Computed values

r2SCAN with HSE06 band edges gives a chromium atom occupying an aluminum lattice site in ordered AlSb0.125As0.875 in F-43m, #216 (atomic position 16e: 0.13, 0.13, 0.13) an emission width at 300 K (hole capture at charge -1) of 0.21 eV.
r2SCAN on a learned potential's paths gives interstitial zinc diffusion in BiZn2O2(PO4) in Pnma, #62 (ion charge: 2, path: the easiest that leads in all three directions) a migration barrier in all three directions of 0.68 eV.
DFT-HSE06 predicts that the (001) surface of BiSb7Te12 in C2/m (ending in 8 Te over BiSb7, from the bulk band edges) has an ionization energy of 4.79 eV.
r2SCAN+rVV10 gives YbCd(OH)2Br2 in P3m1 an exfoliation energy of 36.7 meV/Å², an exfoliation energy of 59 meV/atom, a layer states at Fermi level of 0.69 per eV per atom, a layer step in vacuum level of 2.36 eV and a layer net moment of 0.33 μB per formula unit.
DFT-r2SCAN predicts that the (112) surface of Rb2Co3S4 in Ibam (ending in S over Rb) has a filled surface states above valence top of 0.18 eV and a tensile surface stress averaged over directions of 0.3 N/m.
r2SCAN+rVV10 gives a random alloy of Pt0.629Po0.371S2 in P-3m1 a mean nearest neighbour distances (Pt–S) of 2.41 Å and a mean nearest neighbour distances (Po–S) of 2.72 Å.
r2SCAN with HSE06 band edges predicts that Sc on Ba's site in BaAgScS3 in Pnma (remark: further charges may be stable) has a unpaired electrons (charge +1) of 0.00 and a unpaired electrons (charge 0) of 1.
r2SCAN+U on a learned potential's paths gives Ca migration by the vacancy mechanism in CaTi2O4 in Cmcm (charge: 2, path: the easiest) a migration barrier of 1.69 eV.
DFT-HSE06 predicts that a fluorine atom occupying a selenium lattice site in AsSe2 in C2, #5 (crystallographic site 4c, frac. coords. [0.17, 0.79, 0.85]) has a transition level above valence band (+1/0) of 1.17 eV, a transition level below conduction band (+1/0) of 0.59 eV, a transition level above valence band (0/-1) of 1.18 eV and a transition level below conduction band (0/-1) of 0.58 eV.
DFT-r2SCAN gives the neutral carbon vacancy in Ta3C2 in R-3m, #166 (C-rich regime) a unrelaxed formation energy of 1.63 eV and a change of net moment of 0.0 μB.
DFT-HSE06 predicts that Se on Al's site in Ag2Al2Te3Se in C2 (remark: further charges may be stable) has a transition level above valence band (+1/0) of 0.38 eV, a transition level below conduction band (+1/0) of 1.69 eV, a transition level above valence band (0/-1) of 0.74 eV, a transition level below conduction band (0/-1) of 1.33 eV, a transition level above valence band (-1/-3) of 1.69 eV and a transition level below conduction band (-1/-3) of 0.37 eV.
DFT-HSE06 gives a (100) slab of galaxite (MnAl2O4) (terminated by a half layer of Mn over 2 O, from the bulk band edges) an electron affinity of 1.35 eV.
r2SCAN+rVV10 gives Li2SeI6 in R-3, #148 an exfoliation energy of 13.9 meV/Å², an exfoliation energy of 69 meV/atom, a layer ionisation energy of 6.62 eV and a layer electron affinity of 4.66 eV.
r2SCAN+rVV10 gives a (001) slab of PdGeSe4 in P2/m, #10 (terminated by 2 Se over PdGe) a cleavage energy of 20.7 meV/Å² and a tensile surface stress averaged over directions of 0.2 N/m.
r2SCAN with HSE06 band edges gives Li on Sr's site in Sr2In2O5 in C2/m (remark: further charges may be stable) an emission width at 300 K (electron capture at charge 0) of 0.57 eV.
DFT-r2SCAN gives the (201) surface of Pr3SbO7 in Cmcm (ending in O (out of PrSbO2) over PrO (out of PrO2), O, PrO (out of PrO2) and PrSbO2, from the bulk band edges) (remark: 4f levels left out) an electron affinity of 2.82 eV.
r2SCAN with HSE06 band edges predicts that a tellurium atom occupying an antimony lattice site in CoSbS3 in Pnma, #62 (remark: further charges may be stable) has a zero phonon line (hole capture at charge -1) of 0.68 eV, a relaxation energy (hole capture at charge -1) of 0.27 eV, a mean phonon energy (hole capture at charge -1) of 18 meV, a lower bound on the Huang Rhys factor (hole capture at charge -1) of 14.9, a classical barrier to nonradiative capture (hole capture at charge -1) of 0.15 eV and an emission peak if radiative (hole capture at charge -1) of 0.41 eV.
DFT-r2SCAN predicts that a (101) slab of BaMg2O3 in Immm, #71 (terminated by a half layer of Ba over O, from the bulk band edges) has an electron affinity of -0.46 eV.
DFT-r2SCAN predicts that a (10-11) slab of MgZn2-type HfAl2 (terminated by a half layer of Al over 2 Al) has a tensile surface stress averaged over directions of 2.4 N/m.
r2SCAN+rVV10 predicts that CuCd2Cl6 in C2/m, #12 has a calculated layer band gap of 0.47 eV and a calculated layer least direct gap within one spin of 0.48 eV.
DFT-r2SCAN predicts that the (110) surface of Mn5Sn7 in I4mm (ending in half a plane of Sn over Sn) has a tensile surface stress averaged over directions of 0.6 N/m.
DFT-HSE06 gives the (100) surface of Ba2SmNbO6 in Fm-3m (ending in O over 2 Ba, from the bulk band edges) (remark: 4f levels left out) an electron affinity of 0.63 eV.
r2SCAN+U gives a (011) slab of weberite-type Na2NiCrF7 (terminated by F (out of 3 F) over F, from the bulk band edges) an ionization energy of 8.01 eV.
DFT-r2SCAN gives a random solid solution of Sc0.75La0.25VO4 in I4_1/amd, #141 a formation energy of -3.15 eV per atom.